Calculated properties

When Ag2 S4 Sn1 Sr1 (space group I222) is calculated with r²SCAN, the bulk modulus B is 42 GPa.

We ran r²SCAN on As1 Pd3 Sb2 Sr2 (space group Immm) and found that its bulk modulus B is 75 GPa.

When B4 Mo2 Ta1 V1 (space group Cm) is calculated with r²SCAN, the bulk modulus B is 306 GPa.

When NaAu2Sb2 (space group C2/m) is calculated with r2SCAN+rVV10, the bulk modulus B is 54 GPa.